Simulation summary

At the ωB97M-V/SMD//B3LYP-D4 with no outer waters level, [Rh(C2H7NO)(H2O)4]3+ in water (octahedral, singlet, ligand bound by 1 alcohol OH and 1 amine N, protonated at coordinated alcohol O; ligand, in any protonation state: ethanolamine) (remark: a structure keeps a stray imaginary mode) shows an intrinsic atomic orbital charge on Rh of 1.37 e, an intrinsic atomic orbital charge on the ethanolamine ligand of 0.69 e, a mean intrinsic atomic orbital charge per water ligand of 0.24 e and an intrinsic atomic orbital charge on the most positive H of 0.456 e.